Computed values

- (111)-oriented orthorhombic yttrium aluminum carbide YAlC surface (#63): r2SCAN surface energy 0.93 J m-2
- (100)-oriented cubic calcium indium oxide Ca3InO surface (#221): RPBE (remark: on the CaIn side of (100), next to Ca and In) ΔE‡(N2* dissociation, RPBE) 1.39 eV, DFT-RPBE N2 dissociation barrier starting from the gas-phase molecule 1.25 eV, E_ads(dissociated N2, adjacent fragments, RPBE) -0.01 eV, N2 dissociation TS energy (RPBE) 1.246 eV
- cubic indium gallium vanadium nitride In7Ga24VN32 (#215): r²SCANh enthalpy of formation -0.50 eV per atom
- Y2SiTe (R-3m): r²SCAN+rVV10 enthalpy of formation -1.31 eV per atom
- trigonal silver vanadium selenide AgV2Se4 (#156): r²SCAN+rVV10 calculated density 6.26 g cm⁻³, ΔE vs. competing phases 77 meV/atom, cohesive energy Ec 4.09 eV per atom, density of states at the Fermi level 0.29 per eV per atom
- rhombohedral B2BaHfO6 (#167): an optimally tuned hybrid (PBE-based) optimally tuned αSR 32.8 %, spread of the Wannier function used for tuning 1.07 Å²
- orthorhombic Ti-Pd-Zn compound Ti3Pd4Zn4 (#71): r2SCAN calculated density 8.49 g cm⁻³, ΔE vs. competing phases 38 meV/atom, cohesive energy Ec 3.81 eV per atom, density of states at the Fermi level 0.23 per eV per atom
- monoclinic MgO4Te (#13): DD-RSH-CAM with spin-orbit coupling calculated bandgap difference (lowest direct − fundamental, DD-RSH-CAM) 0.09 eV